Computed values

formula, symmetry, functional, remark, formation energy [eV/atom]
tetragonal PtCuAgZn, P4mm, AM05, -, -0.16
Nb2Fe3Sn2, R3m, mBEEF, -, -0.13
Ta4WRu3, P4/mmm, DFT (PBEsol), -, -0.27
Y5ScN6, C2/m, rev-vdW-DF2, doubtful: it includes the strain energy of another functional's geometry, -2.00
stannite Cu2CdSnTe4, -, PET-OMAD-S (machine-learned potential), -, -0.16
Mg3ZnO4, I4/mmm, rSCAN, doubtful: it includes the strain energy of another functional's geometry, -2.69
rhombohedral MgCdZnTeO6, R3, RPA@r2SCAN, -, -1.75
tetragonal TaHfW4Mo2, P-4m2, SCAN+rVV10, doubtful: it includes the strain energy of another functional's geometry, -0.07
tetragonal Na2Mg2PSb, P4mm, TPSS, -, -0.60
trigonal Bi2O2S (bismuth oxysulphide), P-3m1, DFT (PBEsol), -, -0.99
rhombohedral Mg4S5O3, R3, DFT-LDA, doubtful: it includes the strain energy of another functional's geometry, -1.38
In3GaSb4, I-42m, DFT (r2SCAN), -, -0.24
MnAlO3, R-3, DFT (PBEsol), not the ground state, -2.28
orthorhombic NbMo, Imma, hybrid DFT (HSE06), doubtful: it includes the strain energy of another functional's geometry, -0.14
tetragonal Cu2CdZnO4, I-42m, RPA@r2SCAN, doubtful: it includes the strain energy of another functional's geometry, -0.98
MgHgS2, R3m, PET-OMAD-S+D3(BJ) (machine-learned potential), -, -0.86